Simulation summary

With r2SCAN + transition-state theory with r2SCAN vibrations, we obtain for Sc_Al–V_Al defect complex in cubic intermetallic Al$_{2}$Sc in Fd-3m (remark: this method missed its lab check on diffusion in compounds) a log10 of the defect's own diffusion coefficient in cm²/s at 300 °C of -12.7.